Simulation summary

We ran PBEsol on Ba3Si6N4O9 in P3 (+3% biaxial strain in the (0001) plane) and found that its cell volume per atom is 14.6 Å³ per atom.